KAuCdS2 (space group P2/c) / AM05 / calculated smallest direct gap: 2.460 eV
Sb2AsTe (space group C2/m) / DFT (LDA) (remark: doubtful: it includes the strain energy of another functional's geometry) / energy relative to the R-3m order: 28.38 meV/atom
In4AlPSb4 (space group R3m) / DFT-PBEsol / bulk modulus: 47 GPa
HfNi3Si4 (space group Pm), -4.5% biaxial strain in the (010) plane / WC / calculated band gap: 0.0 eV